First-principles data

With r2SCAN meta-GGA, we obtain for Ba2Pd4SnSb3 (space group P-4m2) a Ba 5d partial density of states at the Fermi level per eV per Ba atom of 0.45, a Pd 4d partial density of states at the Fermi level per eV per Pd atom of 0.33, a Sn 5s partial density of states at the Fermi level per eV per Sn atom of 0.12, a Sn 5p partial density of states at the Fermi level per eV per Sn atom of 0.42, a Sb 5s partial density of states at the Fermi level per eV per Sb atom of 0.042 and a Sb 5p partial density of states at the Fermi level per eV per Sb atom of 0.59.
Calculations on HfTi2Pd (space group P4mm) with r2SCAN meta-GGA yield a Hf 5d partial density of states at the Fermi level per eV per Hf atom of 0.88, a Ti 3d partial density of states at the Fermi level per eV per Ti atom of 1.04 and a Pd 4d partial density of states at the Fermi level per eV per Pd atom of 0.19.
With HSE06 hybrid DFT, we obtain for Na2Cd2PoO6 (space group C2/m) a calculated bandgap of 2.20 eV.
With r2SCAN meta-GGA, we obtain for LaY2Pt9 (space group R-3m) an average La Bader charge of 1.71 e, an average Y Bader charge of 1.83 e and an average Pt Bader charge of -0.60 e.
Calculations on C14H14O4 (space group P2_1) with r²SCAN+rVV10 yield a me* of 13.00 m0.
With r²SCAN+U, we obtain for RbNpVO6 (space group C2) a volume per atom of 18.8 Å^3/atom.
With r²SCAN+rVV10, we obtain for C14H32Gd2O28 (space group P-1) a Bader volume averaged over Gd sites of 13.6 Å3, a Bader volume averaged over H sites of 2.9 Å3, a Bader volume averaged over C sites of 5.5 Å3 and a Bader volume averaged over O sites of 15.8 Å3.
With r²SCAN shifted to the HSE06 gap, we obtain for LaAg2O4 (space group C2/c) a static refractive index n(0) of 2.68, a high-frequency dielectric constant ε∞ of 7.20, a refractive index at a wavelength of 589 nm of 2.43, a long-wavelength birefringence of 0.378, a birefringence Δn at 589 nm of 0.725 and an E_onset (direct absorption, α = 1/μm) of 1.71 eV.
Calculations on MoPd6Ga (space group P4/mmm) with r2SCAN meta-GGA (remark: metallic, and in good metals electrons carry most of the heat) yield a bulk-to-shear modulus ratio of 2.46, a longitudinal elastic wave velocity (vl) of 5.15 km s⁻¹, a speed of sound (transverse waves) of 2.64 km s⁻¹, a mean sound velocity vm of 2.96 km s⁻¹, a θD of 359 K and a minimum lattice thermal conductivity κ_min of 0.96 W/mK.
With r2SCAN meta-GGA, we obtain for Ni7Ge3 (space group C2/m) an interband ε2 at 0.5 eV of 49, an interband ε2 at 0.75 eV of 50, an interband ε2 at 1 eV of 51, an interband ε2 at 1.25 eV of 40, an interband ε2 at 1.5 eV of 31 and an interband ε2 at 2 eV of 19.
Calculations on NaCu2AsS4 (space group I-42m) with r2SCAN meta-GGA yield a me* of 0.61 m0.
Calculations on Ti2NbZn6 (space group P6/mmm) with r2SCAN meta-GGA yield an enthalpy of formation of -0.18 eV/atom.